pyrite-type PdS2 (Pa-3), Te substituting for S, 1 in 16
functional: RPBE
remark: doubtful: it includes the strain energy of another functional's geometry
substitution energy: 0.4 eV

rock-salt strontium telluride, Zn at the Sr position (Zn_Sr), 1 in 16
functional: r²SCAN+SOC
remark: doubtful: it includes the strain energy of another functional's geometry
substitution energy: 4.2 eV